Calculated properties

Task: estimate the HISS result for RhAgTe4 [P2/m].
Answer: density of states within about 0.4 eV of the Fermi energy 0.238 states/eV per atom

Task: estimate the r²SCAN result for SrPtAgGa2 [Cmme].
Answer: density of states within about 0.4 eV of the Fermi energy 0.498 states/eV per atom